When the gas-phase dissociation As(NMe2)⁺ → As + NMe2⁺ is calculated with ωB97M-V//ωB97X-D3(BJ) (remark: not checked against measurements; a ground state's spin is unsure; the ion is taken intact, though it has a lower isomer), the D(0 K) is 4.19 eV.
We ran ωB97M-V//ωB97X-D3(BJ) on the gas-phase dissociation NH2Br⁻ (in loosely held pieces) → NHBr⁻ (as loosely held pieces) + H (remark: not checked against measurements) and found that its D(0 K) is 3.89 eV.
When the gas-phase reaction AsH2(SiH3)⁺ → AsH(SiH3)⁺ (rearranged) + H is calculated with ωB97M-V//ωB97X-D3(BJ) (remark: not checked against measurements), the D(0 K) is 2.25 eV.
We ran ωB97M-V//ωB97X-D3(BJ) on the gas-phase dissociation CF3CH=CHF⁻ → CF3CHCH⁻ + F (parent molecule: (E)-1,3,3,3-tetrafluoropropene) (remark: not checked against measurements; the ion is at best metastable) and found that its D(0 K) is 3.35 eV.
When the breakup of the free negative ion RhH(PF3)4⁻ into Rh(PF3)4 and H⁻ fragments is calculated with ωB97M-V//ωB97X-D3(BJ) (remark: not checked against measurements), the D(0 K) is 3.49 eV.
We ran ωB97M-V//ωB97X-D3(BJ) on the gas-phase reaction RhF4⁻ → RhF3⁻ + F (remark: not checked against measurements; a ground state's spin is unsure) and found that its D(0 K) is 3.93 eV.
We ran ωB97M-V//ωB97X-D3(BJ) on the gas-phase dissociation AuMe(N2)⁺ → AuMe⁺ + N2 (remark: not checked against measurements) and found that its D(0 K) is 0.78 eV.
When F loss from MoFCl3⁺ to give MoCl3⁺ in the gas phase is calculated with ωB97M-V//ωB97X-D3(BJ) (remark: not checked against measurements), the D(0 K) is 4.57 eV.
We ran ωB97M-V//ωB97X-D3(BJ) on the FeBr(CO)⁺ + CO dissociation channel of isolated FeBr(CO)2⁺ (remark: not checked against measurements) and found that its D(0 K) is 1.05 eV.
We ran ωB97M-V//ωB97X-D3(BJ) on H loss from SiH2(NH2)2⁺ to give SiH(NH2)2⁺ in the gas phase (remark: not checked against measurements) and found that its D(0 K) is 0.68 eV.
When the gas-phase dissociation GaMe2(OtBu)⁻ → GaMe(OtBu) + CH3⁻ is calculated with ωB97M-V//ωB97X-D3(BJ) (remark: not checked against measurements; the ion is at best metastable), the D(0 K) is 3.11 eV.
When the reaction PtCl(CO)2⁺(g) → PtCl(CO)(g) + CO⁺(g) is calculated with ωB97M-V//ωB97X-D3(BJ) (remark: not checked against measurements), the D(0 K) is 6.58 eV.
We ran ωB97M-V//ωB97X-D3(BJ) on the GaCl2⁺ + SiH3O dissociation channel of isolated GaCl2(OSiH3)⁺ (remark: not checked against measurements) and found that its D(0 K) is 2.13 eV.
We ran ωB97M-V//ωB97X-D3(BJ) on the gas-phase dissociation InPhCl2⁺ → InCl2 + Ph⁺ (remark: not checked against measurements) and found that its D(0 K) is 1.93 eV.
We ran ωB97M-V//ωB97X-D3(BJ) on the gas-phase reaction GeF(NH2)2⁻ → GeF(NH2) + NH2⁻ (remark: not checked against measurements) and found that its D(0 K) is 2.82 eV.
We ran ωB97M-V//ωB97X-D3(BJ) on the gas-phase dissociation Mo(NtBu)Cl⁻ → Mo(NtBu) + Cl⁻ (remark: not checked against measurements; a ground state's spin is unsure) and found that its D(0 K) is 2.80 eV.
When the gas-phase dissociation Zr(SH)2⁻ → Zr(SH)⁻ (rearranged) + SH is calculated with ωB97M-V//ωB97X-D3(BJ) (remark: not checked against measurements; spin-contaminated), the D(0 K) is 2.94 eV.
We ran ωB97M-V//ωB97X-D3(BJ) on the gas-phase dissociation AlCl(OiPr)⁺ (rearranged) → Al(OiPr)⁺ + Cl (remark: not checked against measurements) and found that its D(0 K) is 4.55 eV.
When the gas-phase dissociation SiMe2Et⁻ → SiMe2 + C2H5⁻ is calculated with ωB97M-V//ωB97X-D3(BJ) (remark: not checked against measurements), the D(0 K) is 3.60 eV.
We ran ωB97M-V//ωB97X-D3(BJ) on the gas-phase dissociation SnMe3(OH)⁻ → SnMe2(OH)⁻ + CH3 (remark: not checked against measurements; the ion is at best metastable) and found that its D(0 K) is 0.66 eV.
When the gas-phase dissociation GeF4(NH3)⁺ (in loosely held pieces) → GeF4⁺ + NH3 is calculated with ωB97M-V//ωB97X-D3(BJ) (remark: not checked against measurements), the D(0 K) is 4.98 eV.
When Cl loss from ReOCl3⁺ to give ReOCl2⁺ in the gas phase is calculated with ωB97M-V//ωB97X-D3(BJ) (remark: not checked against measurements; a ground state's spin is unsure), the D(0 K) is 3.18 eV.
We ran ωB97M-V//ωB97X-D3(BJ) on the breakup of the free negative ion SO2Br2⁻ into SOBr2 and O⁻ fragments (remark: not checked against measurements) and found that its D(0 K) is 5.62 eV.
We ran ωB97M-V//ωB97X-D3(BJ) on the gas-phase dissociation Sn(OH)(dmamp)⁺ → Sn(OH) + dmamp⁺ (rearranged) (dmamp: 1-dimethylamino-2-methyl-2-propoxo) (remark: not checked against measurements) and found that its D(0 K) is 1.07 eV.
When the gas-phase dissociation AlF3(CO)⁺ (in loosely held pieces) → AlF3⁺ + CO is calculated with ωB97M-V//ωB97X-D3(BJ) (remark: not checked against measurements; unsure, as CCSD(T) disagrees; DFT may falsely share the charge between the ion's pieces), the D(0 K) is 1.88 eV.
We ran ωB97M-V//ωB97X-D3(BJ) on the gas-phase dissociation Hf(OMe)2⁺ → Hf(OMe)⁺ + OCH3 (remark: not checked against measurements) and found that its D(0 K) is 4.91 eV.
When the gas-phase dissociation NiCl2(py)⁻ → NiCl2⁻ + pyridine (py: pyridine) is calculated with ωB97M-V//ωB97X-D3(BJ) (remark: not checked against measurements), the D(0 K) is 0.36 eV.
We ran ωB97M-V//ωB97X-D3(BJ) on the gas-phase dissociation CHF2CHF⁻ (in loosely held pieces) → CHF=CHF + F⁻ (parent molecule: 1,2,2-trifluoroethyl radical) (remark: not checked against measurements) and found that its D(0 K) is 0.94 eV.
We ran ωB97M-V//ωB97X-D3(BJ) on the gas-phase dissociation GeMe3(OPh)⁺ → GeMe2(OPh) + CH3⁺ (remark: not checked against measurements) and found that its D(0 K) is 5.65 eV.
When the gas-phase dissociation Si(vinyl)Cl3⁺ → Si(vinyl)Cl2⁺ + Cl is calculated with ωB97M-V//ωB97X-D3(BJ) (remark: not checked against measurements), the D(0 K) is 1.70 eV.
We ran ωB97M-V//ωB97X-D3(BJ) on the gas-phase dissociation Te(iPr)2⁺ → Te(iPr) + iPr⁺ (remark: not checked against measurements; a structure keeps a stray imaginary mode) and found that its D(0 K) is 1.82 eV.
When the gas-phase dissociation AsH2Br⁺ → AsHBr + H⁺ is calculated with ωB97M-V//ωB97X-D3(BJ) (remark: not checked against measurements), the D(0 K) is 6.72 eV.